Computed values

| Crystal | Symmetry | Case | Functional | Hole mass (harmonic mean over directions) [m_e] |
|---|---|---|---|---|
| C₂H₄O₂SSe | Pc, monoclinic | P = 6 GPa | TM | 1.166 |